Computed values

We ran rev-vdW-DF2 on the band of the wag of CH2 bonded to C and Zn (mixed with the rock of CH3 bonded to C; one mode per cell) at the reacting site after the step Hf-O-H* + ZnEt2 → Hf-O-ZnEt* + C2H6 (earlier: HfCl4 binds at O-H and loses Cl as HCl, then H2O replaces the grafted group's Cl with OH, releasing HCl (three times)) on α-cristobalite SiO2(101) with 4.9 single silanols per nm² (1.6 nm² cell) (remark: such values missed their lab check in r2SCAN+rVV10; the product may have lower forms) and found that its harmonic frequency ω is 1170 cm⁻¹.